{"compound": "Hf3SnSe2S6", "system": "two-dimensional crystal, +3% biaxial strain in its plane", "method": "MACE-MPA-0+D3(BJ) (machine-learned potential)", "E_strained − E_unstrained [meV/atom]": 17.38, "avg. in-plane σ2D (tension > 0) [N/m]": 2.180}
{"compound": "Ga5AlN4P2", "space_group": "Cm", "system": "-1% biaxial strain in the (001) plane", "method": "MS2", "E_strained − E_unstrained [meV/atom]": 2.504, "average in-plane stress (σxx + σyy)/2 (tensile > 0) [GPa]": -2.860}
{"compound": "vacancy-ordered double perovskite cesium hexachlorostannate", "system": "+2.4% biaxial strain in the (001) plane, other dimensions held", "method": "DFT-r2SCAN", "E_strained − E_unstrained [meV/atom]": 2.768, "average in-plane stress (σxx + σyy)/2 (tensile > 0) [GPa]": 0.540}
{"compound": "SnSi3O8", "space_group": "C2/m", "system": "+1% biaxial strain in the (100) plane, other dimensions held", "method": "rigid-ion Morse (force field)", "E_strained − E_unstrained [meV/atom]": 3.746, "average in-plane stress (σxx + σyy)/2 (tensile > 0) [GPa]": 6.419}